DFT results

HSE06 run on monoclinic HfO2(001) on amorphous SiO2, Hf atom (bonded to 6 O at 1.95 to 2.32 Å; 3.4 Å from the defect's centre; 1.4 Å into the monoclinic HfO2 from the interface) at an O vacancy with added 2 H (charge +4; 0.1 Å into the amorphous SiO2 from the interface) in a stack (remark: one small model of the interface; the passivant doesn't stay bonded at the defect) finished: Hf IAO charge (ground state) = 1.61 e
LAK with a full core hole on r2SCAN geometries run on amorphous InGaZnO4 of low density (5.24 g/cm³), O atom (neighbours Ga at 2.05 Å (which has 5 O), In at 2.16 Å (5 O), In at 2.21 Å (4 O), In at 2.23 Å (5 O); 2.44 Å from the defect) at an O vacancy (charge 0; the missing O was bonded to 2 In and 1 Ga; nearest metals In at 2.4 Å, In at 2.5 Å, Ga at 3.1 Å, Ga at 3.4 Å and In at 3.5 Å), 1 eV broadening, energy scale calibrated to ZnO's measured peak (remark: such values missed their lab check; a learned potential made the glass) finished: oxygen K-edge XAS onset (0.25 Mb cross-section threshold) = 531.78 eV, E_centroid (O K-edge XAS, 528–548 eV) = 538.25 eV, energy position of peak 1 of 3 in the O K-edge X-ray absorption near-edge structure = 533.6 eV, position of the 2nd of 3 oxygen K-edge absorption peaks = 537.0 eV, O K-edge XANES peak position (peak 3 of 3) = 542.2 eV
LAK on r2SCAN geometries run on a-In–Ga–Zn–O with cation ratio In:Ga:Zn = 1:2:1, Zn atom (bonded to 5 O; 3.62 Å from the defect) at an O vacancy with one H 3.9 Å away (charge -1; as H on metal; the missing O was bonded to 1 In, 2 Ga and 1 Zn; the metals nearest to the vacant site are Ga at 1.8 Å, In at 2.0 Å, In at 2.2 Å, Zn at 2.5 Å and In at 3.2 Å) (remark: such values missed their lab check; a learned potential made the glass; the structure isn't a minimum in HSE06; metals trap two of the electrons, and in HSE06 such forms are almost never as stable as charge +1) finished: zinc-67 quadrupolar coupling C_Q = 19.1 MHz
r2SCAN run on rhombohedral BTO (R3m, rhombohedral), interstitial Li atom (Li(i)) (remark: this charge state isn't settled) finished: nearest-neighbour distance d_NN of Li (neighbour: O), charge 0 = 1.92 angstrom
PBE0-D3(BJ)//ωB97X-D3(BJ) run on gas-phase oxidative addition Ir(hfac)(CO)2 + CH4 → IrH(hfac)(CH3)(CO)2, hfac: hexafluoroacetylacetonate (remark: the same calculation in ωB97M-V missed its lab check on transition metals' reaction enthalpies) finished: heat of reaction ΔH at 298 K = 49.1 kJ mol⁻¹
r2SCAN+rVV10 run on β-Si3N4(0001) slab terminated by 6.0 OH and 6.0 NH per square nanometer of surface, B atom (bonded to 3 Cl, and to O of the surface) of intact adsorbed BCl3, 0.67 nm⁻² coverage (remark: the surface is metastable, as it has a lower form; a bond of the surface opens) finished: shortest B-Cl bond distance = 1.81 angstrom, B-Cl bond length (max) = 1.99 angstrom, r(B_ads–O_surf) = 1.42 angstrom, z − z(top heavy atom of the adsorbate-free surface) = 1.3 angstrom
RPBE on r2SCAN geometries run on monolayer of MoS2, one impact of a neutral 25 eV F atom, incident along the normal, aimed at a point 0.1 Å from the highest Mo atom, on a line that passes 1.77 Å from S at the top and 1.80 Å from S at the top, slab at 0 K, at the moment of the greatest force on the projectile (remark: not checked against measurements; one trajectory, not a mean) finished: relative potential energy (reference: substrate at rest, projectile far from the surface) = 20.02 eV
RPBE run on Zn at the coincidence interface of Ir(111) with Ta-terminated WC-type TaN(0001), one solute atom per 1.02 nm², matched at 16:13 surface cells, rotated by 13.9°, TaN strained by 2.7% and 2.7% (remark: the same calculation in r2SCAN missed its lab check; an idealized interface, with no sites tried inside the TaN; the conductor would break within itself first) finished: Rice-Wang change in cleavage work per impurity atom (negative when embrittling), impurity left on the TaN side of the cleaved interface = -0.53 eV
r2SCAN run on a-Ga2O3, O atom (bonded to 3 Ga; 2.55 Å from the defect) at an O vacancy (charge 0; the missing O was bonded to 4 Ga; nearest metals Ga at 2.0 Å, Ga at 2.1 Å, Ga at 2.3 Å, Ga at 2.3 Å and Ga at 3.1 Å) (remark: such values missed their lab check; a learned potential made the glass) finished: ¹⁷O QCC (C_Q) = 4.39 MHz, EFG asymmetry parameter η = 0.39
PBEsol (partly with r2SCAN force constants) + T-matrix and Boltzmann transport run on wurtzite AlN (P63mc), Pd on Al's site, charge -3, no free-carrier scattering, 1e20 defects/cm³ (remark: the same calculation in r2SCAN missed its lab check on dopants that give free carriers; from a small supercell, whose images affect the defect strongly; rough, as an atom is too loosely held to be harmonic) finished: mean phonon-defect scattering rate τ⁻¹ at 2 THz from the mass perturbation V_M alone = 1.6 ns⁻¹, mean phonon-defect scattering rate τ⁻¹ at 3 THz from the mass perturbation V_M alone = 14 ns⁻¹, mean phonon-defect scattering rate τ⁻¹ at 4 THz from the mass perturbation V_M alone = 120 ns⁻¹, mean phonon-defect scattering rate τ⁻¹ at 6 THz from the mass perturbation V_M alone = 120 ns⁻¹, mean phonon-defect scattering rate τ⁻¹ at 8 THz from the mass perturbation V_M alone = 65 ns⁻¹, mean phonon-defect scattering rate τ⁻¹ at 12 THz from the mass perturbation V_M alone = 62 ns⁻¹
PBEsol on HSE06 geometries run on m-zirconium dioxide, pair made of an interstitial H atom and an Y-on-Zr substitution (H(i)–Y(Zr)), charge +1, spin 1/2, about C1 symmetry, nucleus: Y with 7 O at 2.16 to 2.47 Å, part of the defect, 2.47 Å from the atom with the most spin (remark: a lower, rearranged state exists; the isotropic part lacks core polarization) finished: A_iso(⁸⁹Y) = 0.72 MHz, axial component b of the ⁸⁹Y hyperfine tensor (where A∥ = a + 2b) = -1.85 MHz
r2SCAN+rVV10 run on cluster of 6 Bi atoms on the bare InP(110) surface, most favorable lying-down configuration (remark: the flat form isn't level) finished: minimum Bi–Bi distance within the cluster = 2.99 angstrom, shortest interatomic distance to P in the surface = 2.63 angstrom, net Bader charge of the cluster = 0.47 e, Hirshfeld-partitioned net spin moment on the supported cluster = 0.0 Bohr magnetons, E_adh, frozen free-cluster reference (positive = bound) = 7.34 eV
optB88-vdW//rev-vdW-DF2 run on Al(C2H5)3 on Al/Ru-terminated RuAl(110) (remark: the same calculation in rev-vdW-DF2 missed its lab check) finished: adsorption energy (negative values indicate binding) = -2.31 eV, E_form (ref. Al(s), CH4(g), H2(g)) = 1.89 eV
ωB97X-D3(BJ) run on gaseous Hf(OMe)4(SMe2), name: (dimethyl sulfide)tetramethoxohafnium finished: shortest center-to-ligand Hf-O distance = 1.938 angstrom, longest centre–ligand distance r_max(Hf–O) = 1.983 angstrom, Hf–S interatomic distance = 2.800 angstrom, smallest O–Hf–O bond angle = 100 deg, widest O–Hf–O angle = 120 deg, smallest O–Hf–S bond angle = 78 deg
r2SCAN run on V2AlC (P63/mmc), O trapped at a vacancy of V, O next to 3 Al and 1 V, including the vacancy's formation, O taken from H2O with release of H2, removed V referred to the pure element (remark: not checked against measurements) finished: solution energy E_sol excluding zero-point energy = 2.51 eV, E_sol (with ZPE) = 2.31 eV
LAK on r2SCAN geometries run on Ge-doped GaSb (F-43m, 2.7×10²⁰ cm⁻³, 1.56% of Ga sites substituted), periodic doping, neutral charge state, lattice vectors held at pristine r2SCAN+rVV10 values, SOC off (remark: not checked against measurements) finished: valence-band shift ΔE_v relative to the undoped crystal, aligned at the host cores = -0.020 eV, VBM spectral weight = 100 %, Ge contribution to the valence band maximum = 0.2 %
HSE06 run on In4AsP3 (P-43m, cubic), interstitial Pt atom (Pt(i)), chemically ordered alloy (remark: a lower state may be missing; this method missed its lab check on levels) finished: zero-phonon line for electron capture in charge state +1 = 0.80 eV, relaxation energy for electron capture in charge state +1 = 0.24 eV, average phonon energy ⟨ħω⟩ for electron trapping at a defect of charge +1 = 25 meV, lower bound to the Huang-Rhys S factor for electron capture at a centre in charge state +1 = 9.8, classical barrier for nonradiative electron capture in the +1 charge state = 0.32 eV, E_em (radiative e⁻ capture, initial charge +1) = 0.56 eV
LDA run on polar orthorhombic (Pca21) HfO2 with Al on 12.5% of the cation sites and compensating vacancies on 3.12% of the O sites, (111) film at 0% biaxial strain, one quasi-random Hf28Al4O62 cell, uniform polarization reversal with the polar and spacer layers swapping roles (remark: not checked against measurements; a more distorted form of the stress-free polar phase is lower; another path to the same state is lower) finished: energy barrier for polarization reversal = 15.2 meV per formula unit
RPBE on r2SCAN+rVV10 geometries run on (001)-oriented polar orthorhombic Hf0.5Zr0.5O2 (space group Pca2_1) between short-circuited oxygen-terminated IrO2(100) electrodes, 8 cation planes thick, ordered alloy, rutile IrO2 strained to fit the film, abrupt single-domain model, polarization counted from cubic fluorite, with 1/2 O added for each outermost cation at its top interface, polarized toward the top interface (remark: not checked against measurements; an electrode reconstructed; the reference film became distorted at an interface; includes any change in the interface's reconstruction) finished: uncorrected reaction energy for adding oxygen to the stoichiometric interface from O2 at 0 K = -0.36 eV per O added
PBEsol run on hydroxylated (101) face of α-cristobalite SiO2 with 4.9 OH nm⁻² present as single silanols, band of the Si-O stretch of OH bonded to Si (mixed with the bend of OH bonded to Si; motion of the slab's own bonds; the higher in wavenumber of 2 such; one mode per cell) at the reacting site before the step O-SiMe3* + ZrCp(NMe2)3 → O-Zr(C5H5)(NMe2)2* + SiMe3(NMe2) (earlier: SiMe3(NMe2) binds at O-H and loses NMe2 as HNMe2), lateral cell size 1.6 nm² (remark: not checked against measurements) finished: IR intensity per cell from the dynamic dipole normal to the surface = 0.0 km/mol
LAK on r2SCAN geometries run on indium gallium oxide (amorphous, 1 In per 5 Ga), O atom (bonded to 1 In and 2 Ga; 2.62 Å from the defect) at interstitial H (charge +1; as a hydroxyl; nearest metals Ga at 2.4 Å, Ga at 2.5 Å, In at 2.5 Å, Ga at 2.7 Å and Ga at 3.3 Å) (remark: such values missed their lab check; a learned potential made the glass) finished: ¹⁷O QCC (C_Q) = -3.69 MHz
r2SCAN run on amorphous In-Ga-Zn oxide (In:Ga:Zn = 2:1:3), O atom (bonded to 3 In and 1 Zn at 1.98 to 2.27 Å), defect-free, quenched sample 5 (remark: such values missed their lab check; a learned potential made the glass) finished: ¹⁷O QCC (C_Q) = -2.59 MHz, EFG asymmetry parameter η = 0.60
ωB97X-D3(BJ) (ωB97X-V for some structures) run on the reactant complex of the gas-phase abstraction Ru(chd)(CO)3 + Br → Ru(cyclo[CH2CHCHCHCHCH])(CO)3 + HBr, doublet; chd: 1,3-cyclohexadiene finished: S − ΣS(free reactants) at 298 K, 1 bar = -93.4 J/(mol K)
HSE06 run on C (Fd-3m), Au on C's site, charge -2, spin 1/2, about Cs symmetry finished: integrated spin density summed over all Au sites = 0.26 electrons, integrated spin density summed over all C sites = 0.74 electrons